Simulation summary

RhCaSb₂ (101) surface (#129), 7.9 Å film | HSE06 | calculated band gap 0.00 eV
BaSrAgBi (F-43m), (110) surface, 5.7 Å film | LDA | calculated band gap 0.20 eV
CsTlTeSe2 (C2/m), (010) surface, 5.4 Å film | HSE06 | calculated band gap 2.03 eV
CsClF₂ (010) surface (#12), 12.1 Å film | HISS+SOC | calculated band gap 6.24 eV
Co3B (Pnma), (100) surface, 7.6 Å film | PBEsol | calculated band gap 0.00 eV; vs measured: bulk Co3B (Pnma): band gap = 0 eV (a metal, no gap)
CsScTe2 (Cmcm) | BLYP | calculated band gap 0.96 eV
TbB₁₂ (#225) | HISS | calculated band gap 0.00 eV; vs measured: band gap = 0 eV (UB12 type, metallic, no gap)
GaAlMgGeN₄ (#46) | mTASK | calculated band gap 1.73 eV
TlLi₂Cl₃ (010) surface (#71), 5.1 Å film | HSE06 | calculated band gap 5.49 eV
Bi₂PdRuHf₂ (#122) | PBEsol (remark: doubtful: the gap is so narrow that the bands may be crossed or inverted) | calculated band gap 0.13 eV
Zn₂MgK₃As₃O₁₂ (#5) | HSE06 | calculated band gap 5.30 eV
Ba6Au3SbAs2 (Immm) | HSE06 | calculated band gap 0.90 eV
TaHfS₂Se₂ (#8), atomically thin sheet, 2 layers | r2SCAN+SOC | calculated band gap 0.00 eV
Cs2SrZn2S4 (C2/m) | HSE06 | calculated band gap 3.37 eV
Hf3Se4Te2 (C2/m), sheet, 2 layers | rVV10 (remark: doubtful: the gap is so narrow that the bands may be crossed or inverted) | calculated band gap 0.04 eV
ordered TaW₄.₅Mo₀.₅, (101̄0)-cut slab, about 8 Å thick ({211} on the underlying cubic axes), with Co for the outermost W | HSE12s | calculated band gap 0.00 eV
Au₃Pt₂ (101̄1) surface (#166), 9.8 Å film | PBEsol | calculated band gap 0.00 eV
InCuAu₃ (100) surface (#59), 8.3 Å film | vdW-DF-cx | calculated band gap 0.00 eV
Sc4Zr (I4/m), (110) surface, 5.1 Å film | HISS | calculated band gap 0.00 eV
TcCl₃ (#12), atomically thin sheet, 2 layers | TASK | calculated band gap 0.00 eV
FeSi-type GaPd (001) surface, 14.6 Å film | HSEsol | calculated band gap 0.00 eV
CaPtP (P-6m2) | vdW-DF | calculated band gap 0.00 eV
Pb₅SrTe₆ (#162) | HSE06 | calculated band gap 0.50 eV
HgCu₂GeSe₃Te (#38) | HSE06 | calculated band gap 0.20 eV
RbBrF (#139) | DD-RSH-CAM+SOC | calculated band gap 5.85 eV
Mo₈Nb₂Hf (110) surface (#12), 9.3 Å film | HSEsol | calculated band gap 0.00 eV
InSc₂S (#160) | HSE06 | calculated band gap 0.00 eV
Au₃CsSe₂ (#12) | HSE06 | calculated band gap 2.77 eV
Ta₃Ge₂ (100) surface (#127), 6.8 Å film | PBEsol | calculated band gap 0.00 eV
V₅TaC₄, (100)-cut slab, about 12 Å thick (on the ordered crystal's own axes), with Nb for the outermost V | MS0 | calculated band gap 0.00 eV
FeCo4Ni2 (R3m), (11-20) surface, 6.1 Å film | LDA | calculated band gap 0.00 eV
AgY₄La (#123) | HSE06 | calculated band gap 0.00 eV